Simulation summary

Compound & Symmetry & Functional & ΔEf [eV/atom] \\
\hline
TaPt3 & Pm-3m & DFT-HSE06 & -0.66 \\